Relaxed structures from a DFT study of these cases:
- bulk wurtzite AlN; stress-free
- bulk bcc Cr; stress-free
- a shorted capacitor of wurtzite AlN (0001) between Cr(001) electrodes; 8 cation planes thick, bcc Cr strained to fit the film, abrupt single-domain model

They can include metastable forms, forms that only their symmetry keeps from distorting, and reference structures, such as a clean host or a free molecule. Many lattices were held, and may come from another functional. Learned potentials proposed many of the starting structures, and made any amorphous part.

A periodic stack of film and electrode (56 Al, 56 Cr and 56 N atoms), relaxed in r2SCAN+rVV10 with its third lattice vector free:
168
Lattice="0 5.3705 0 -10.8524 2.6853 0 5.2429 -1.1811 30.8256" pbc="T T T"
Al -7.747 2.663 0.015
Al -4.654 2.662 0.016
Al -1.558 2.665 0.022
Al -9.292 5.337 0.016
Al -3.108 5.336 0.015
Al -10.844 8.037 0.022
Al -6.2 5.288 0.091
N -7.75 2.662 1.922
N -4.658 2.662 1.921
N -1.55 2.674 1.924
N -9.294 5.365 1.914
N -3.114 5.364 1.914
N -0.006 5.359 1.924
N -6.203 5.352 1.952
Al -1.556 0.883 2.5
Al -9.303 3.568 2.496
Al -6.204 3.552 2.521
Al -3.105 3.566 2.496
Al -0.001 3.569 2.501
Al -7.758 6.254 2.525
Al -4.65 6.255 2.526
N -1.558 0.882 4.399
N -9.305 3.571 4.397
N -6.206 3.566 4.412
N -3.107 3.57 4.397
N -0.003 3.568 4.4
N -7.757 6.254 4.414
N -4.655 6.254 4.415
Al -7.76 2.675 4.996
Al -4.653 2.675 4.998
Al -1.556 2.674 4.984
Al -9.309 5.358 4.994
Al -6.206 5.358 4.999
Al -3.103 5.357 4.994
Al -0.005 5.36 4.984
N -7.758 2.676 6.89
N -4.655 2.676 6.892
N -1.556 2.675 6.883
N -9.308 5.36 6.889
N -6.207 5.36 6.893
N -3.104 5.36 6.889
N -0.005 5.362 6.883
Al -1.554 0.886 7.474
Al -9.309 3.57 7.476
Al -6.207 3.57 7.478
Al -3.104 3.57 7.477
Al -0.007 3.572 7.471
Al -7.758 6.256 7.476
Al -4.655 6.255 7.476
N -1.555 0.887 9.371
N 1.545 0.885 9.372
N -6.206 3.57 9.373
N -3.104 3.572 9.373
N -0.005 3.573 9.367
N -7.756 6.258 9.37
N -4.655 6.258 9.37
Al -7.756 2.676 9.962
Al -4.654 2.676 9.959
Al -1.552 2.678 9.958
Al 1.546 2.677 9.953
Al -6.205 5.362 9.954
Al -3.106 5.363 9.958
Al -0.005 5.361 9.958
N 1.548 2.678 11.843
N -6.205 5.363 11.844
N -7.755 2.678 11.861
N -4.651 2.676 11.855
N -1.549 2.677 11.854
N -3.108 5.363 11.854
N -0.007 5.361 11.854
Al -1.558 0.887 12.438
Al 1.542 0.893 12.438
Al -6.199 3.578 12.439
Al -3.099 3.572 12.438
Al 0.005 3.57 12.442
Al -7.754 6.25 12.438
Al -4.662 6.255 12.443
N -1.566 0.887 14.336
N 1.534 0.896 14.332
N -6.19 3.58 14.334
N -3.089 3.572 14.336
N 0.015 3.569 14.342
N -7.753 6.244 14.329
N -4.67 6.254 14.343
Al -7.754 2.675 14.88
Al -4.642 2.676 14.918
Al -1.535 2.678 14.919
Al -3.12 5.362 14.919
Al -0.013 5.362 14.916
Al 1.564 2.677 14.959
Al -6.217 5.361 14.962
N -7.757 2.694 16.729
N -4.614 2.68 16.811
N -1.507 2.678 16.821
N -3.146 5.362 16.821
N -0.043 5.365 16.809
N 1.583 2.679 16.884
N -6.235 5.36 16.889
Al -1.605 0.889 17.409
Al 1.54 0.858 17.422
Al -6.203 3.537 17.43
Al -3.05 3.575 17.41
Al 0.037 3.588 17.458
Al -4.688 6.273 17.46
Al -7.752 6.354 17.527
Cr -4.151 2.554 19.526
Cr -1.407 2.587 19.535
Cr -3.222 5.292 19.539
Cr -0.471 5.253 19.527
Cr 1.448 2.585 19.64
Cr -6.084 5.281 19.642
Cr 1.985 -0.218 19.749
Cr -6.59 2.451 19.763
Cr -2.309 1.231 21.085
Cr 0.37 1.228 21.126
Cr 3.118 1.21 21.14
Cr -4.983 3.911 21.123
Cr -2.303 3.917 21.077
Cr 3.119 3.806 21.209
Cr 0.369 3.871 21.162
Cr -4.986 6.546 21.164
Cr 1.772 -0.149 22.601
Cr -6.382 2.53 22.601
Cr -3.677 2.546 22.575
Cr 1.752 2.527 22.585
Cr -0.977 2.556 22.575
Cr -6.367 5.208 22.587
Cr -3.638 5.231 22.587
Cr -0.934 5.242 22.585
Cr -2.307 1.202 24.032
Cr 0.403 1.204 24.037
Cr 3.119 1.181 24.044
Cr -5.011 3.875 24.031
Cr -2.303 3.881 24.028
Cr 0.404 3.877 24.04
Cr 3.119 3.857 24.045
Cr -5.012 6.555 24.04
Cr -3.67 2.534 25.447
Cr -0.953 2.538 25.432
Cr 1.762 2.525 25.448
Cr 1.76 -0.155 25.476
Cr -6.377 2.517 25.463
Cr -6.372 5.198 25.456
Cr -3.65 5.22 25.475
Cr -0.948 5.234 25.493
Cr -2.308 3.871 26.95
Cr 0.404 3.872 26.95
Cr -2.313 1.211 26.982
Cr 0.407 1.212 26.985
Cr 3.132 1.166 26.966
Cr -5.02 3.853 26.965
Cr 3.122 3.854 26.954
Cr -5.032 6.535 26.964
Cr -0.953 2.667 28.348
Cr 1.423 -0.179 28.38
Cr 4.185 -0.223 28.4
Cr -3.923 2.449 28.355
Cr 2.018 2.46 28.355
Cr 4.757 2.463 28.403
Cr -3.323 5.196 28.382
Cr -0.951 5.201 28.629
N -2.46 5.061 30.227
N 0.548 5.061 30.224
N 3.683 -0.301 30.289
N -4.051 2.376 30.322
N -0.957 2.359 30.3
N 2.135 2.374 30.321
N -5.599 5.069 30.288
